DFT results

Formula	System	Theory	Remark	Nuclear quadrupole coupling constant C_Q of ¹⁷O [MHz]
amorphous InGaZnO₄ quenched at 3 K/ps	O atom (bonded to 1 In, 1 Ga and 1 Zn; 3.14 Å from the defect) at an O vacancy holding one H (charge -1; as H on metal; the missing O was bonded to 2 Ga and 1 Zn; nearest metals Ga at 1.6 Å, Zn at 1.7 Å, Ga at 2.1 Å, Ga at 3.1 Å and Zn at 3.5 Å)	LAK on r2SCAN geometries	such values missed their lab check; a learned potential made the glass; it may ionize in a larger cell; metals trap two of the electrons, and in HSE06 such forms are almost never as stable as charge +1	-3.09